| compound | symmetry | system | method | remark | top zone-centre optical mode [cm⁻¹] |
|---|---|---|---|---|---|
| Tl2AgInCl6 | P-3m1 | - | MACE-MPA-0 (machine-learned potential) | without LO-TO splitting | 253 |
| MoW | P4/mmm | - | PBE | without LO-TO splitting | 252 |
| Zr3Ni3Sb4 | I-43d | - | PET-OMAD-S (machine-learned potential) | without LO-TO splitting | 278 |
| LuTaO4 | Cmmm | - | PBEsol | without LO-TO splitting | 808 |
| ordered Ba0.5Ca0.5RuO3 | P4/mmm | - | SevenNet-l3i5 (machine-learned potential) | without LO-TO splitting | 656 |
| ordered KCl0.5Br0.5 | R-3m | biaxial ε∥ = -2%, (0001) plane | vdW-DF2 | without LO-TO splitting | 158 |
| BaAl2SnO6 | R32 | - | MACE-MPA-0 (machine-learned potential) | without LO-TO splitting | 722 |
| Hg4SSe3 | P3m1 | - | PBEsol | without LO-TO splitting | 246 |
| ReNiGe | F-43m | - | PBEsol | doubtful: differences from other cells or methods may come from unequal k-meshes, smearings or other settings; without LO-TO splitting | 241 |
| ordered Cd0.5Zn2.5As2 | P-42m | - | PET-OMat-S (machine-learned potential) | without LO-TO splitting | 215 |
| Fe3Co2Mn | P4/mmm | - | PET-OMat-S (machine-learned potential) | without LO-TO splitting | 287 |
| ordered Ga0.5Al0.5As0.25Sb0.75 | Pm | - | MACE-MPA-0 (machine-learned potential) | without LO-TO splitting | 302 |
| YMnS3 | Pm-3m | - | PET-OMat-S (machine-learned potential) | without LO-TO splitting | 388 |
| ordered Cd0.5Hg0.5I2 | P-4m2 | - | PBE+D3 | without LO-TO splitting | 164 |
| HfMoCo2Si2 | Pmc21 | - | SevenNet-0 (machine-learned potential) | without LO-TO splitting | 394 |
| CsRbPtCl6 | F-43m | at 2 GPa | PET-MAD-S 1.6 (machine-learned potential) | without LO-TO splitting | 343 |